First-principles data

compound & case & method & remark & a_iso for ⁶⁹Ga [MHz] & principal ⁶⁹Ga hyperfine coupling constant of smallest magnitude [MHz] & ⁶⁹Ga hyperfine coupling A_yy (intermediate-magnitude principal value) [MHz] & principal ⁶⁹Ga HFCC (largest in magnitude) [MHz] \\
\hline
a-InGaZnO4 (cooling rate 270 K/ps) & Ga atom (neighbours O at 1.82, 1.85, 1.86 and 1.91 Å; nearest metal In at 3.04 Å; 2.4 Å from the defect) at interstitial H (charge 0; as H on metal; nearest metals Zn at 1.7 Å, Ga at 2.4 Å, Zn at 2.5 Å, Ga at 2.8 Å and In at 3.0 Å) & LAK on r2SCAN geometries & a learned potential made the glass; the structure isn't a minimum in HSE06; the isotropic part lacks core polarization; this form is never the stable one in HSE06 & -47.4 & -45.4 & -48.0 & -48.7 \\
Ga2O3 in the amorphous state & Ga atom (neighbours O at 1.88, 1.91, 1.97 and 1.98 Å; H at 1.61 Å; nearest metal Ga at 2.83 Å; 1.61 Å from the defect) at an O vacancy holding one H (charge 0; as H on metal; the missing O was bonded to 3 Ga; nearest metals Ga at 1.7 Å, Ga at 1.8 Å, Ga at 2.1 Å, Ga at 3.4 Å and Ga at 3.4 Å) & HSE06 on r2SCAN geometries & not checked against measurements; a learned potential made the glass; this method's Ga and In couplings were 30 to 70% too small in two measured radicals; the isotropic part lacks core polarization; this form is never the stable one in HSE06 & 482 & 462 & 463 & 523 \\